First-principles data

gas-phase reaction SiH3Cl → SiH2Cl + H; r²SCAN+rVV10//PBE0-D3(BJ) (remark: not checked against measurements); heat of reaction, ΔH, at 298 K: 364.2 kJ/mol
reaction TiBr2* + H* → TiBr* + HBr* on Al-terminated Al3Ti(110); harmonic transition-state theory on RPBE//rev-vdW-DF2 (remark: the program warned about an electronic state); log10 of the site-normalized backward rate constant in s⁻¹ at unit coverages, 300 °C: 10.4
gas-phase reaction NH3 + SiF(OSiH3)3 → HF + Si(NH2)(OSiH3)3, second reactant: a molecular model of a fluoride; surface modeled: silica; r²SCAN-D4//ωB97X-D3(BJ) (remark: not checked against measurements; the saddle lies below the separated products); 298 K activation enthalpy for the singlet channel measured from the separated-reactant asymptote: 83.1 kJ/mol
otherwise clean silicon (001)-(2×1) surface, reaction SiH2Cl* → SiHCl* + H* (decomposition of an adsorbed fragment; the group's H moves to a surface Si atom that is bonded to its site, and its Si atom bonds to a surface Si atom that is bonded to its site) at neighbouring atoms of two dimers in one row (Si-SiH2Cl and Si-Cl), periodic surface cell, 2.36 nm²; transition-state theory on rev-vdW-DF2//r²SCAN+rVV10 (remark: r2SCAN+rVV10 missed its lab check on barriers; a bare dimer is flat rather than buckled in some state); base-10 logarithm of the barrier-crossing rate constant in s⁻¹ at 400 °C: 9.3; base-10 logarithm of the barrier-crossing rate constant in s⁻¹ at 600 °C: 10.1; base-10 logarithm of the barrier-crossing rate constant in s⁻¹ at 800 °C: 10.5; base-10 logarithm of the barrier-crossing rate constant in s⁻¹ at 1000 °C: 10.9
amorphous phase of In-Ga-Zn-O with 1:1:4 cation stoichiometry, Ga atom (bonded to 4 O; 3.20 Å from the defect) at interstitial H (charge -1; as H on metal; nearest metals Zn at 1.7 Å, In at 1.8 Å, Zn at 2.6 Å, Ga at 3.2 Å and Zn at 3.2 Å); HSE06 on r²SCAN geometries (remark: such values missed their lab check; a learned potential made the glass; usually not the lowest form at this charge); quadrupole interaction constant C_Q of the ⁷¹Ga nucleus: -12.3 MHz
A-type La2O3, substitutional manganese on the lanthanum site (MnLa), total magnetic moment 2 μB for q = +2 and 3 μB for q = +1; DD-r²SCAN (remark: one charge is never the lowest (negative U); the host also self-traps holes; such barriers missed their lab check, and real ones can be far lower); hole capture barrier from Marcus theory (initial charge state +1): 0.01 eV
TiN(100) (clean surface), F atom (bonded to Ti of the surface; one of 4 alike) of reacted SF6 (split into F2S (with no bond to the surface) and 4 × F (on Ti)), adsorbed at a surface density of 0.86 × 10¹⁴ per cm²; PBEsol ΔSCF on r²SCAN+rVV10 geometries (remark: its lab check passed, but had no case like this; other products may be lower); binding energy Eb of the fluorine 1s level with respect to the Fermi energy after calibration to one experimental line: 683.72 eV
the 180° domain wall on (31-40) in wurtzite GaN, an IDB* with a kink every 3½ cells, whose step moves those kinks, at +1% biaxial strain across the polar axis; r²SCAN+rVV10 (remark: not checked against measurements); wall energy: 358.7 mJ/m²; energy barrier for domain-wall motion by one step, per unit area: 142.3 mJ/m²; lattice depinning field of the domain wall moving as a whole, 0 K: 25 MV/cm; ΔP across the domain wall: 260.7 μC/cm2
hydroxyl-terminated α-Al2O3(0001), 15.3 bridging OH per nm², reaction O-MoF5* + H2O → O-MoF4(OH)* + HF (co-reactant's ligand exchange; following O-H* + MoF6 → O-MoF5* + HF; the grafted Mo is bonded to one O of the surface), periodic surface cell, 1.37 nm²; r²SCAN+rVV10 (remark: this method missed its lab check on barriers; the saddle may be that of another motion); Ea (relative to the adsorbed state): 0.63 eV; TS energy vs. separated reactants: -0.08 eV; Ea,rev (from adsorbed products): 0.58 eV
bare ruthenium(0001), reaction Hf(NMe2)4 → C8H23HfN4* + H* (by C-H scission; Hf(NMe2)4 = tetrakis(dimethylamido)hafnium) at a full inhibitor layer of hexanethiol (bound by HexSH → C6H13S* + ½ H2; 5.7 per nm²), less one molecule per cell,, at a gas pressure of 10 Pa, in a 1.57 nm² simulation cell; transition-state theory on r²SCAN+rVV10 (remark: not checked against measurements; from a constrained structure, not a true saddle; with estimated vibrations); Arrhenius activation energy for reaction from the adsorbed state (250 °C): 3.56 eV; log10(A / s⁻¹) for the reaction from the adsorbed state at 250 °C: 8.6; log10 of the forward rate constant from the adsorbed state (s⁻¹) at 250 °C: -25.7; log10 of the fraction of impinging molecules that react at 250 °C: -39.0
gaseous AsH, name: arsenic monohydride; ωB97M-V//ωB97X-D3(BJ) (remark: not checked against measurements); vertical ionisation energy (VIE): 9.43 eV; E(neutral) − E(anion) with both at the neutral equilibrium geometry: 1.04 eV; adiabatic electron affinity: 1.05 eV; anion vertical detachment energy: 1.04 eV
slab model of the orthorhombic Pca21 HfO2 (011) surface (free-standing, 6 cation layers), polarization along c, 1 OH⁻ adsorbed on the positive surface and 1 H⁺ on the negative surface per 37 Å² cell; one-shot HSE06 on r²SCAN+rVV10 orbitals and geometries (remark: not checked against measurements; sensitive to the arrangement of H; the k-mesh can miss a band edge); ionization energy at the positive polar face: 7.71 eV; ionization potential (IP) of the negative polar face: 6.52 eV; Eea (positively polarised face): 2.41 eV; Eea (negatively polarised face): 1.22 eV; calculated band gap (counting any surface states): 5.30 eV